- perovskite BiSrO₃, (100) face: r2SCAN E_surf 0.73 J m-2